First-principles data

ordered SrMg0.5Zn0.5 in R3m | HSE06 | N(E) within ~0.2 eV of EF 0.852 states/eV per atom | average vF 5.096 10⁵ m/s
MgIrP(010) surface in P21/c, 10.3 Å film | HSE06 | N(E) within ~0.2 eV of EF 0.208 states/eV per atom
Y2CuAl3(010) surface in Cm, 6.6 Å film | r²SCAN+SOC | N(E) within ~0.2 eV of EF 0.583 states/eV per atom
YCuBi2 in P4/nmm, (100) surface, 9.0 Å film | HSE06 | N(E) within ~0.2 eV of EF 0.341 states/eV per atom
ZrTi3Nb3, slab cut parallel to the (001) plane, about 15 Å thick (on the ordered crystal's own axes), with Sc for the outermost Zr | HSE12s | N(E) within ~0.2 eV of EF 1.074 states/eV per atom
ZrTi2V2N5(110) surface in I4/mmm, 4.2 Å film | vdW-DF-cx | N(E) within ~0.2 eV of EF 0.692 states/eV per atom
MnPdS2 in R-3m, (11-20) surface, 4.7 Å film | r²SCAN | N(E) within ~0.2 eV of EF 0.467 states/eV per atom | spin polarization near EF 14.08 % | maximum local spin moment 4.021 μ_B
YZrP2 in R-3m, (10-10) surface, 7.7 Å film | PBEsol | N(E) within ~0.2 eV of EF 0.676 states/eV per atom